Simulation summary

| Formula | Symmetry | Theory | Bulk modulus [GPa] | lab value |
|---|---|---|---|---|
| ZrFeBe2 | R-3m | r²SCAN | 116 | - |
| HgSiF6 | R-3 | r²SCAN+rVV10 | 43 | - |
| YbSn | P4/mmm | r²SCAN | 51 | - |
| fluorite-type SrCl2 | Fm-3m | r²SCAN | 38 | bulk modulus 36 GPa (fluorite, 298 K, isothermal, from single-crystal constants, Brillouin scattering elastic constants) |
| Tl4Ge2Te5 | P-1 | r²SCAN+rVV10 | 22 | - |
| Sr2ScO3I | P4/nmm | r²SCAN+rVV10 | 47 | - |
| SrRu2O6 | P-31m | r²SCAN | 104 | - |
| K3Ag2AuBi2 | C2/m | r²SCAN+rVV10 | 23 | - |